According to r2SCAN-D4//ωB97X-D3(BJ), the gas-phase dissociative ionization e⁻ + GeMe3(OAc) → GeMe2(OAc) + CH3⁺ + 2 e⁻ (remark: not checked against measurements) has a thermochemical threshold energy at 0 K of 13.36 eV.
At the ωB97M-V/SMD//B3LYP-D4 with no outer waters and a literature proton hydration energy level, the aqueous equilibrium [CrO2Cl(OH)] + Cl⁻ + H2O + H⁺ ⇌ [CrO2Cl2(H2O)2] (remark: not checked against measurements, and ωB97M-V/SMD's mean absolute error on binding constants is 8.1 log units) shows a log10 of the equilibrium constant at 25 °C of -4.8 and a standard Gibbs energy of reaction at 25 °C of 27.6 kJ/mol.
According to r²SCAN, Y substituting for Ru in amorphous Ru₅₀Ta₅₀ (avg. over sites) (remark: a learned potential made the glass) has a Bader charge of Y of 1.33 e, a Bader volume of Y of 13.1 Å³, a magnetic moment of Y of 0.0 μB and a distance from Y to its nearest atom of 2.66 Å.
At the RPBE + defect scattering theory level, Siᵢ in TiSi₂ (space group Cmcm) (remark: not checked against measurements; may not be converged with the cell's size; another form has nearly the same energy) shows a residual resistivity in the dilute limit (averaged over directions) of 33.0 μΩ cm per at.%.
According to ωB97X-D3(BJ), gaseous ReO2Me (name: methyldioxorhenium) has a Hirshfeld charge on the Re atom of 0.58 e, a Hirshfeld charge on each O atom of -0.29 e and a Hirshfeld charge on the methyl ligand of -0.01 e.
According to PBE0-D3(BJ)/SMD//B3LYP-D4, the aqueous cleavage of the Si-O bond of Si(OH)2-O in the ring Si(OH)2O(SiH2O)2 (a cluster model of strained SiO2) by F⁻ (3 further explicit waters, etchant at 1 mol/L, associative path) (remark: this method missed its lab check) has a Gibbs energy of the reactant complex relative to the separated reactants (25 °C) of 10.5 kJ/mol, a Gibbs energy of the first transition state relative to the separated reactants (Si-F forms, 25 °C) of 42.7 kJ/mol, a Gibbs energy of the intermediate relative to the separated reactants (adduct, 25 °C) of 22.8 kJ/mol, a Gibbs energy of the second transition state relative to the separated reactants (Si-O breaks, 25 °C) of 46.2 kJ/mol and a Gibbs energy of the product complex relative to the separated reactants (25 °C) of 9.4 kJ/mol.
According to r2SCAN+rVV10, a surface Cu atom (bonded to 9 Cu, and to O of the adsorbate; 0.1 Å above the adsorbate-free surface's top heavy atom) beside intact adsorbed SiMe3(OMe) on bare Cu(111) (coverage 1.14 per nm²) has a shortest bond length Cu-Cu of 2.53 Å, a longest bond length Cu-Cu of 2.58 Å and a bond length Cu-O (to the adsorbate) of 2.38 Å.
At the ωB97M-V/SMD//B3LYP-D4 level, Si–O bond cleavage in the silicon oxynitride cluster model Si(NH₂)₂(OH)-OSiH₃ by HF in aqueous solution (3 additional explicit water molecules, 1 M etchant, associative mechanism) (remark: this method missed its lab check) shows an electronic energy of the third intermediate relative to the separated reactants (adduct) of -128.8 kJ/mol, an electronic energy of the fourth transition state relative to the separated reactants (Si-F forms) of -90.3 kJ/mol, an electronic energy of the fourth intermediate relative to the separated reactants (adduct) of -153.3 kJ/mol, an electronic energy of the fifth transition state relative to the separated reactants (Si-O breaks) of -74.8 kJ/mol and an electronic energy of the product complex relative to the separated reactants of -113.6 kJ/mol.
According to r2SCAN+rVV10, the reaction Si-O + NH3 → Si-NH2 + H-O of one molecule with one Si-O bond in amorphous organosilicate dielectric (SiCOH) with a CH₂ bridge fraction of 0.25 (model composition Si₃₂C₁₆O₄₈H₃₂) (bond with min. ETS among those tested) (remark: barely checked against measurements; the glass is a bond-switching model; probably about 0.2 eV too low, to judge by coupled cluster on molecules) has an activation barrier (from the molecule's lowest state beside the bond) of 1.40 eV.
At the ωB97M-V/SMD//B3LYP-D4 level, the wet-etch step in which aqueous HF₂⁻ breaks the Si-H bond of SiGe (modeled as the cluster SiH(GeH₃)F-H) (3 additional explicit water molecules, 1 M etchant, associative mechanism) (remark: this method missed its lab check; in ωB97M-V/SMD it lies below a neighboring minimum, so is no barrier from that side) shows a Gibbs energy of the first transition state relative to the separated reactants (Si-F forms and H transfer, 25 °C) of 21.2 kJ/mol.
According to HSE06//r2SCAN+rVV10, a lone silver adatom on monolayer MoS₂ (remark: the same calculation in r2SCAN+rVV10 missed its lab check on barriers) has a hopping diffusion barrier in the easiest direction of 0.048 eV.
According to ωB97X-D3(BJ), gaseous ZnEt(vinyl)⁻ (doublet, anion of: ethyl(vinyl)zinc) (remark: the ion is at best metastable) has a shortest Zn-C distance (center to ligand) of 2.017 Å, a longest Zn-C distance (center to ligand) of 2.027 Å and a C-Zn-C angle of 131 degrees.
At the transition-state theory on optB88-vdW//r2SCAN+rVV10 level, the reaction N-H* + hexyne → N-(hexyne·H)* (hexyne = 3-hexyne) on β-Si3N4(0001) with 6.0 OH and 6.0 NH per nm² (1.50 nm² cell, gas at 10 Pa) (remark: r2SCAN+rVV10 missed its lab check on sticking probabilities; a higher saddle may lie on the way; an unconfirmed saddle; the slab has a lower form; with estimated vibrations) shows a log10 of the net rate per site in s⁻¹, ignoring competing reactions (150 °C) of -36.1, a log10 of the net rate per site in s⁻¹, ignoring competing reactions (250 °C) of -29.3, a log10 of the net rate per site in s⁻¹, ignoring competing reactions (350 °C) of -24.6 and a log10 of the net rate per site in s⁻¹, ignoring competing reactions (450 °C) of -21.2.
According to LAK on r2SCAN geometries, Si (Fd-3m) doped with 0.463 at.% substitutional Ga (2.3×10²⁰ cm⁻³) (neutral dopants in a periodic supercell, undoped r2SCAN lattice parameters, without SOC) (remark: not checked against measurements) has a Fermi level below the valence band edge of 0.108 eV and a Fermi level below the conduction band edge of 1.203 eV.
At the r2SCAN+rVV10 level, a Pca2_1 HfO₂ (001) slab in vacuum (6 cation layers) (polar axis [001], coverage of 4 H₂O per 26 Å² on each face, with 1 H⁺ per 26 Å² shifted from the positive face to the negative face) (remark: not checked against measurements) shows an effective coordination number in cation layer 1 (counted from the polarization's positive face) of 6.7, an effective coordination number in cation layer 2 (counted from the polarization's positive face) of 6.8, an effective coordination number in cation layer 3 (counted from the polarization's positive face) of 6.8, an effective coordination number in cation layer 4 (counted from the polarization's positive face) of 6.8, an effective coordination number in cation layer 5 (counted from the polarization's positive face) of 6.8 and an effective coordination number in cation layer 6 (counted from the polarization's positive face) of 6.8.
According to r2SCAN + T-matrix and Boltzmann transport, Oᵢ in B3 AlSb (q = -2, defect density 1×10²⁰ cm⁻³, without phonon-carrier scattering) (remark: this method missed its lab check on dopants that give free carriers; the defect's scattering is probably a little low) has a reduction of the lattice thermal conductivity at 300 K of 71 % and an added thermal resistivity at 300 K of 39 m K/kW.
According to r²SCAN, Sr₃Tl₅ (space group Cmcm) (DFT-r2SCAN optimised structure, b0 < a0 < c0) has a product ρλ of resistivity and mean free path (constant mean free path, along a) of 33.6 ×10⁻¹⁶ Ω m², a product ρλ of resistivity and mean free path (constant mean free path, along b) of 33.1 ×10⁻¹⁶ Ω m², a product ρλ of resistivity and mean free path (constant mean free path, along c) of 25.6 ×10⁻¹⁶ Ω m² and a product ρλ of resistivity and mean free path (constant mean free path, from the conductivity's mean over directions) of 30.3 ×10⁻¹⁶ Ω m².
At the PBEsol on r2SCAN geometries level, an extra Co atom in hydrogenated amorphous silicon nitride (SiN:H) with 20% H (charge +3, Fermi level at mid-gap, mean over cells' lowest sites) (remark: not checked against measurements; the glass is a bond-switching model; charge or spin leaves the guest in some cells; this method may prefer other sites) shows a solution energy (against bulk Co) of 5.97 eV and a solution energy (against a free Co atom) of 0.15 eV.
At the r2SCAN+rVV10 level, (2×1)-reconstructed Si(100) carrying one H on every dimer atom and 5.1 adsorbed HF/nm² (1.18 nm² surface cell) (remark: a rebuilt layer, which a real surface needn't reach; this method missed its lab check on level shifts) shows a shift of the vacuum level from the unmodified surface (against the potential deep in the slab) of 0.47 eV.
According to r2SCAN ΔSCF on r2SCAN+rVV10 geometries, a C atom (in CO2; bonded to 2 O, and to C of the surface) of reacted CO2 (turned into C2H3O2 (with CH3 from the slab, on Si)) on α-cristobalite SiO2(101) with 4.9 Si-CH3 per nm² (coverage 0.61 per nm²) (remark: not checked against measurements; other products may be lower) has an initial-state part of the C 1s shift (relative to C bonded to 2 O in gaseous CO2) of -1.31 eV.
According to scalar-relativistic PBE0, an isolated pair of neutral Zr and La atoms (lowest electronic state found, relative to the separate atoms) (remark: not checked against measurements) has an interaction energy (0.35 Å apart) of 8554.5 eV, an interaction energy (0.4 Å apart) of 5873.9 eV, an interaction energy (0.45 Å apart) of 4217.3 eV, an interaction energy (0.5 Å apart) of 3125.1 eV, an interaction energy (0.6 Å apart) of 1784.4 eV and an interaction energy (0.7 Å apart) of 1034.0 eV.
At the r2SCAN+rVV10 level, a C atom (in C9H15Pt; bonded to 3 C and Pt) of the adsorbed product of the step Pt(MeCp)Me3 → C9H15Pt* + H* (Pt(MeCp)Me3 dissociates at a C-H bond of the ring's methyl) on pristine Ru(0001) (0.99 nm⁻² coverage) (remark: the product may have lower forms) shows a shortest bond length C-C of 1.45 Å, a longest bond length C-C of 1.46 Å, a bond length C-Pt of 2.48 Å and a height above the adsorbate-free surface's top heavy atom of 2.2 Å.
According to ωB97X-D3(BJ), gaseous BrF3 (name: bromine trifluoride) has a zero-point energy of 0.174 eV.
According to ωB97X-D3(BJ), the transition state of the gas-phase reaction HfCpCl3 + Si(OH)(NH2)3 → Hf(OSi(NH2)3)CpCl2 + HCl (singlet path; second reactant: a molecular model of a silanol on nitride; surface modeled: silicon nitride) (remark: another of the model's groups binds in the highest saddle, which may lie too low) has a Hf-Cl distance (breaking bond) of 3.19 Å, a Hf-Cl Mayer bond order (breaking bond) of 0.28, a H-O distance (breaking bond) of 1.52 Å, a H-O Mayer bond order (breaking bond) of 0.15, a Hf-O distance (forming bond) of 2.11 Å and a Hf-O Mayer bond order (forming bond) of 0.70.